Calculated properties

Ag2AsCl6Na in R3, no. 146 by r²SCAN+rVV10 -> occupied Cl 3p band centre relative to the VBM -2.66 eV
Cu2ZnGeTe2S2 in C2 by r²SCAN shifted to the HSE06 gap -> refractive index n (λ → ∞) 3.15, optical dielectric constant 9.93, n(589 nm) 3.33, optical birefringence (λ → ∞) 0.254, birefringence at 589 nm 0.797, threshold energy for direct absorption of 1 per micrometer 1.06 eV
CrMo2W in F-43m, no. 216 by DFT (r2SCAN) -> modulus of the W atomic spin moment with SO coupling 0.23 μB, modulus of the Cr atomic spin moment with SO coupling 0.73 μB, net spin moment μS from a spin-orbit calculation 0.27 μB per formula unit
O6TiV2 in C2/m, no. 12 by r²SCAN+U shifted to the HSE06 gap -> principal refractive index at 589 nm (25° from a) 2.38, index of refraction along b at a wavelength of 589 nm 2.47, refractive index at 589 nm at 22° to the c axis 2.53
Ag2F6NiSr in P21/c, no. 14 by r²SCAN+U -> average electron effective mass 0.51 m_0
Fe5Ti3 in P4/mmm, no. 123 by DFT (r2SCAN) -> interband part of Im ε(ω) at a photon energy of 0.5 eV 54, interband part of Im ε(ω) at a photon energy of 0.75 eV 47, interband part of Im ε(ω) at a photon energy of 1 eV 29, interband part of Im ε(ω) at a photon energy of 1.25 eV 26, interband part of Im ε(ω) at a photon energy of 1.5 eV 23, interband part of Im ε(ω) at a photon energy of 2 eV 18
GeNi2PSr in I4mm, no. 107 by DFT (r2SCAN) -> 3d-projected electron count per Ni site in the occupied bands 8.9, EF-referenced center of mass of the occupied Ni 3d partial DOS -2.23 eV, 4s-projected electron count per Ge site in the occupied bands 1.6, EF-referenced center of mass of the occupied Ge 4s partial DOS -9.04 eV, 4p-projected electron count per Ge site in the occupied bands 3.3, EF-referenced center of mass of the occupied Ge 4p partial DOS -3.22 eV
SnTa3V4 in P4/mmm, no. 123 by DFT (r2SCAN) -> zz component of the V electric-field-gradient tensor in its principal axis system -2.24 ×10²¹ V/m², asymmetry parameter η of the V EFG tensor 0.89, magnitude of the V quadrupole coupling constant 2.82 MHz, maximum vanadium nuclear quadrupole resonance (NQR) frequency 0.552 MHz, zz component of the Sn electric-field-gradient tensor in its principal axis system 1.98 ×10²¹ V/m², asymmetry parameter η of the Sn EFG tensor 0.00